MgCoB4 [Pbam] by r2SCAN → DOS at the Fermi level 0.12 per eV per atom
Ga₅Ge [Cmmm, orthorhombic] by r2SCAN → R(450 nm) 91 %, R(550 nm) 90 %, R(633 nm) 89 %, R(650 nm) 89 %
NiRuRh2 [I4/mmm] by r2SCAN → V/N 12.9 Å³/atom
Bi₂Sn₆Pd [P6̄2m, hexagonal] by r²SCAN+rVV10 → heat of formation 0.00 eV/atom
Pd₂BaGe₂ [P4/nmm, tetragonal] by r2SCAN → DOS at the Fermi level 0.52 per eV per atom
Ga₃Rh₂Sc₂ [C2/m, monoclinic] by r2SCAN → width of the energy range where the principal components of Re ε differ in sign 0.00 eV, average interband ε₂ between 800 and 2500 nm 35
Rh₆Ca₃Ge₅ [Pmmn, orthorhombic] by r2SCAN → V/N 17.9 Å³/atom
CoY₃B₇ [Cmcm, orthorhombic] by r2SCAN → shear modulus G 140 GPa, Young modulus 324 GPa, Poisson ratio (ν) 0.16, crystal density 5.32 g/cm³, incompressibility K 158 GPa, universal elastic anisotropy index 0.06